formula	system	theory	remark	result
CCH₂CH₂CO* + O* -> CCHCH₂CO* + OH* on Ru (0001)	-	harmonic transition-state theory on rev-vdW-DF2	this method missed its lab check on barriers	200 °C forward rate constant per site at unit coverages, log10(k/s⁻¹) -2.5; 300 °C forward rate constant per site at unit coverages, log10(k/s⁻¹) 0.1; 400 °C forward rate constant per site at unit coverages, log10(k/s⁻¹) 2.0; log10 of the reverse rate constant in s⁻¹ at 300 °C, per site at unit coverages 5.2
the reaction Cu(acac)2* → Cu(CH3C(O)CHC(CH2)O)(acac)* + H* on Cu(111)	acac: acetylacetonate	harmonic transition-state theory on RPBE//rev-vdW-DF2	the reactant is unbound in this method, so this means little	base-10 logarithm of the forward reaction rate constant in s⁻¹ at 200 °C -2.5; base-10 logarithm of the forward reaction rate constant in s⁻¹ at 300 °C 0.1; base-10 logarithm of the forward reaction rate constant in s⁻¹ at 400 °C 1.9
formation of SiBr₃* and an adsorbed chlorine atom from SiBr₃Cl* on silicon-terminated C49-type TiSi₂(021) (Miller indices for a < c < b)	-	harmonic transition-state theory on rev-vdW-DF2	this method missed its lab check on barriers	base-10 logarithm of the forward reaction rate constant in s⁻¹ at 200 °C 7.3; base-10 logarithm of the forward reaction rate constant in s⁻¹ at 300 °C 8.2; base-10 logarithm of the forward reaction rate constant in s⁻¹ at 400 °C 8.9; log10 of the reverse rate constant in s⁻¹ at 300 °C, per site at unit coverages -2.9; log10 of the reaction probability per incident gas molecule at 300 °C -5.3
*SiH₃F → *SiH₂F + *H on the Co/Si-terminated CoSi(100) facet	-	harmonic transition-state theory on RPBE//rev-vdW-DF2	it probably has a faster way to split	base-10 logarithm of the forward reaction rate constant in s⁻¹ at 200 °C 11.2; base-10 logarithm of the forward reaction rate constant in s⁻¹ at 300 °C 11.5; base-10 logarithm of the forward reaction rate constant in s⁻¹ at 400 °C 11.7; log10 of the reverse rate constant in s⁻¹ at 300 °C, per site at unit coverages 9.8; log10 of the reaction probability per incident gas molecule at 300 °C -0.1
splitting of SiF(CH₃)₃* into co-products SiF(CH₃)₂* and CH₃* on the (110) face of molybdenum	-	harmonic transition-state theory on rev-vdW-DF2	this method missed its lab check on barriers; a lower path, on which other bonds change too, may exist	base-10 logarithm of the forward reaction rate constant in s⁻¹ at 200 °C -2.3; base-10 logarithm of the forward reaction rate constant in s⁻¹ at 300 °C 0.2; base-10 logarithm of the forward reaction rate constant in s⁻¹ at 400 °C 1.9; log10 of the reverse rate constant in s⁻¹ at 300 °C, per site at unit coverages -7.7; log10 of the reaction probability per incident gas molecule at 300 °C -11.2
the reaction Ni(cyclo[CCHCHCHCH])* → Ni* + cyclo[CCHCHCHCH]* on Si-terminated NiSi2(111)	-	harmonic transition-state theory on optB88-vdW//rev-vdW-DF2	the same calculation in rev-vdW-DF2 missed its lab check on barriers; no saddle was found on the path	base-10 logarithm of the forward reaction rate constant in s⁻¹ at 200 °C 6.6; base-10 logarithm of the forward reaction rate constant in s⁻¹ at 300 °C 7.9; base-10 logarithm of the forward reaction rate constant in s⁻¹ at 400 °C 8.8; log10 of the reverse rate constant in s⁻¹ at 300 °C, per site at unit coverages 10.4
Ta(CH₃)₃* dissociation to Ta(CH₃)₂* + CH₃* on Al₃Ta(110)-Al	-	harmonic transition-state theory on RPBE//rev-vdW-DF2	the saddle has no imaginary mode on a rigid slab	base-10 logarithm of the forward reaction rate constant in s⁻¹ at 200 °C 8.4; base-10 logarithm of the forward reaction rate constant in s⁻¹ at 300 °C 9.3; base-10 logarithm of the forward reaction rate constant in s⁻¹ at 400 °C 10.0; log10 of the reverse rate constant in s⁻¹ at 300 °C, per site at unit coverages 6.0
the reaction Co(CH3C(O)CHC(CH2)O)(acac)2* → Co(acac)2* + CH3C(O)CHC(CH2)O* on Al/Co-terminated CoAl(110)	acac: acetylacetonate	harmonic transition-state theory on rev-vdW-DF2	this method missed its lab check on barriers; close to its periodic image, so may depend on the cell's size; no saddle was found on the path	base-10 logarithm of the forward reaction rate constant in s⁻¹ at 200 °C 11.8; base-10 logarithm of the forward reaction rate constant in s⁻¹ at 300 °C 12.2; base-10 logarithm of the forward reaction rate constant in s⁻¹ at 400 °C 12.5; log10 of the reverse rate constant in s⁻¹ at 300 °C, per site at unit coverages 6.3
the reaction Rh(acac)3* → Rh(acac)2* + acac* on Rh(211)	acac: acetylacetonate	harmonic transition-state theory on optB88-vdW//rev-vdW-DF2	the same calculation in rev-vdW-DF2 missed its lab check on barriers; DFT didn't follow the whole path	base-10 logarithm of the forward reaction rate constant in s⁻¹ at 200 °C 1.5; base-10 logarithm of the forward reaction rate constant in s⁻¹ at 300 °C 3.3; base-10 logarithm of the forward reaction rate constant in s⁻¹ at 400 °C 4.7; log10 of the reverse rate constant in s⁻¹ at 300 °C, per site at unit coverages -17.1; log10 of the reaction probability per incident gas molecule at 300 °C 0.0
reaction TaCp(CO)3* → Ta(CO)3* + (Cp)* on Si-terminated TaSi2(10-12)	-	harmonic transition-state theory on r2SCAN+rVV10//rev-vdW-DF2	the same calculation in rev-vdW-DF2 missed its lab check on barriers; the surface itself rearranges; the barrier may be far too high, as the path may not begin at the reactant's lowest pose; no saddle was found on the path	base-10 logarithm of the forward reaction rate constant in s⁻¹ at 200 °C -3.9; base-10 logarithm of the forward reaction rate constant in s⁻¹ at 300 °C -0.6; base-10 logarithm of the forward reaction rate constant in s⁻¹ at 400 °C 1.7; log10 of the reverse rate constant in s⁻¹ at 300 °C, per site at unit coverages 1.7
the reaction Al(CH3CH(CH2)CH3)(CH2CHCH2)* → Al(CH2CHCH2)* + CH3CH(CH2)CH3* on Al/Ni-terminated NiAl(110)	-	harmonic transition-state theory on r2SCAN+rVV10//rev-vdW-DF2	the same calculation in rev-vdW-DF2 missed its lab check on barriers	base-10 logarithm of the forward reaction rate constant in s⁻¹ at 200 °C 6.3; base-10 logarithm of the forward reaction rate constant in s⁻¹ at 300 °C 7.4; base-10 logarithm of the forward reaction rate constant in s⁻¹ at 400 °C 8.2; log10 of the reverse rate constant in s⁻¹ at 300 °C, per site at unit coverages 10.7
elementary step Ti(N(CH₃)₂)Cl₂* → TiCl₂* + N(CH₃)₂* over N–Ti-terminated TiN(100)	-	harmonic transition-state theory on rev-vdW-DF2	this method missed its lab check on barriers	base-10 logarithm of the forward reaction rate constant in s⁻¹ at 200 °C -4.4; base-10 logarithm of the forward reaction rate constant in s⁻¹ at 300 °C -1.4; base-10 logarithm of the forward reaction rate constant in s⁻¹ at 400 °C 0.7; log10 of the reverse rate constant in s⁻¹ at 300 °C, per site at unit coverages 6.1
dissociation of cyclic CH(SiCl₂)CHCHCHCH* into (Cp)* + SiCl₂* on Si-terminated CoSi₂(111)	-	harmonic transition-state theory on r2SCAN+rVV10//rev-vdW-DF2	the same calculation in rev-vdW-DF2 missed its lab check on barriers	base-10 logarithm of the forward reaction rate constant in s⁻¹ at 200 °C 9.5; base-10 logarithm of the forward reaction rate constant in s⁻¹ at 300 °C 10.3; base-10 logarithm of the forward reaction rate constant in s⁻¹ at 400 °C 10.8; log10 of the reverse rate constant in s⁻¹ at 300 °C, per site at unit coverages 8.6
the reaction CpH* → (Cp)* + H* on Ir(111)	-	harmonic transition-state theory on RPBE//rev-vdW-DF2	-	base-10 logarithm of the forward reaction rate constant in s⁻¹ at 200 °C 7.3; base-10 logarithm of the forward reaction rate constant in s⁻¹ at 300 °C 8.3; base-10 logarithm of the forward reaction rate constant in s⁻¹ at 400 °C 9.1; log10 of the reverse rate constant in s⁻¹ at 300 °C, per site at unit coverages 4.8; log10 of the reaction probability per incident gas molecule at 300 °C -2.1
reaction AlH2(Cp)* → AlH2* + (Cp)* on Al/Sc-terminated Al3Sc(111)	-	harmonic transition-state theory on RPBE//rev-vdW-DF2	-	base-10 logarithm of the forward reaction rate constant in s⁻¹ at 200 °C 10.4; base-10 logarithm of the forward reaction rate constant in s⁻¹ at 300 °C 10.8; base-10 logarithm of the forward reaction rate constant in s⁻¹ at 400 °C 11.1; log10 of the reverse rate constant in s⁻¹ at 300 °C, per site at unit coverages 3.9; log10 of the reaction probability per incident gas molecule at 300 °C -0.8
CH₃C(CH)CH₃* dissociation to CH₃C(CH)CH₂* + H* over the hexagonal MoSi₂(10-11) surface with Si termination	-	harmonic transition-state theory on r2SCAN+rVV10//rev-vdW-DF2	the same calculation in rev-vdW-DF2 missed its lab check on barriers; the barrier may be too low, as DFT didn't follow the whole path	base-10 logarithm of the forward reaction rate constant in s⁻¹ at 200 °C 2.1; base-10 logarithm of the forward reaction rate constant in s⁻¹ at 300 °C 4.0; base-10 logarithm of the forward reaction rate constant in s⁻¹ at 400 °C 5.4; log10 of the reverse rate constant in s⁻¹ at 300 °C, per site at unit coverages -0.4